Simulation summary

Within rev-vdW-DF2, atomic H adsorbed on Mo(321) precovered with 10.8 H per nm² (1.67 nm² cell) (remark: this method missed its lab check on clean surfaces; the clean surface's cell may differ in width) is found to have a ΔΔE_ads vs. clean surface (positive = weaker binding) of 0.36 eV.
N2H4 on Ru(0001) precovered with 1.3 ethylbenzene molecules per nm² (1.59 nm² cell, PhEt: ethylbenzene) was studied in RPBE//rev-vdW-DF2 (remark: the same calculation in rev-vdW-DF2 missed its lab check on clean surfaces; the clean surface's cell may differ in width), where its ΔΔE_ads vs. clean surface (positive = weaker binding) equals 0.42 eV.